DFT results

RbPtGe2 in #63
functional: r2SCAN
heat of formation: -0.38 eV per atom

Pd2PtZn8 in #12
functional: r2SCAN
heat of formation: -0.36 eV per atom

BaHfSe2S in #123
functional: r²SCAN+rVV10
heat of formation: -1.95 eV per atom

SrLa2Cu2O6 in #139
functional: r²SCAN+U
heat of formation: -2.59 eV per atom

RbCuPuCl5 in #15
functional: r²SCAN+rVV10
heat of formation: -1.95 eV per atom

DyNiGe3 in Cmmm
functional: r2SCAN
heat of formation: -0.61 eV per atom

HoCoB5O10 in #14
functional: r²SCAN+U
heat of formation: -2.77 eV per atom

WMoRuIr in #47
functional: r2SCAN
heat of formation: -0.13 eV per atom

NbW6Mo5 in Immm
functional: r2SCAN
heat of formation: -0.02 eV per atom

YbRhIn in Pnma
functional: r2SCAN
heat of formation: -0.73 eV per atom

CrFe3Pd6 in P21/m
functional: r2SCAN
heat of formation: -0.10 eV per atom

Sr2In3Sn2 in C2/m
functional: r2SCAN
heat of formation: -0.51 eV per atom

TlAgSeS in #24
functional: r²SCAN+rVV10
heat of formation: -0.21 eV per atom

Ca2Pd6SiP in Pmmn
functional: r2SCAN
heat of formation: -0.75 eV per atom

KLaMnWO6 in #4
functional: r²SCAN+U
heat of formation: -2.71 eV per atom

RbPuO3(SeO3) in P1
functional: r2SCAN
heat of formation: -1.81 eV per atom

Ca3In12Ga in P4/mmm
functional: r2SCAN
heat of formation: -0.29 eV per atom

MgHf5Ir6 in Immm
functional: r2SCAN
heat of formation: -0.95 eV per atom

Zr2CoPd in #38
functional: r2SCAN
heat of formation: -0.43 eV per atom

Zr2IrPd in #11
functional: r2SCAN
heat of formation: -0.86 eV per atom

LaAg2GeSi in #107
functional: r2SCAN
heat of formation: -0.50 eV per atom

YZr2Al2 in #127
functional: r2SCAN
heat of formation: -0.38 eV per atom

FeTi3Sb2(PO4)6 in #146
functional: r²SCAN+U
heat of formation: -2.48 eV per atom

Sr2Pt4As2P in #119
functional: r2SCAN
heat of formation: -0.97 eV per atom

Zr3Ni2RhGa3 in #189
functional: r2SCAN
heat of formation: -0.74 eV per atom

Tl2SrFe3F12 in #12
functional: r²SCAN+U
heat of formation: -2.75 eV per atom

ScMnGe2 in #71
functional: r2SCAN
heat of formation: -0.55 eV per atom

TbPaSe4 in #12
functional: r²SCAN+rVV10
heat of formation: -1.76 eV per atom

Ca4ScMg5 in #123
functional: r2SCAN
heat of formation: -0.06 eV per atom

HfRhPdSn in F-43m
functional: r2SCAN
heat of formation: -0.74 eV per atom

SrGa3Al4 in #123
functional: r2SCAN
heat of formation: -0.24 eV per atom

PdPt2Ga2 in #166
functional: r2SCAN
heat of formation: -0.61 eV per atom